Simulation summary

1. Cu2Fe15Gd2 [R-3m]: PBE+U formation energy 0.04 eV per atom
2. MgNiN2Cl2 [Amm2]: r²SCAN (remark: doubtful: it includes the strain energy of another functional's geometry) formation energy -0.05 eV per atom
3. SnRb2BrClI4 [I4mm]: r²SCAN+D3(BJ) formation energy -1.41 eV per atom
4. Bi2CrIrO6 [P4mm]: PBE (remark: doubtful: it includes the strain energy of another functional's geometry) formation energy -1.01 eV per atom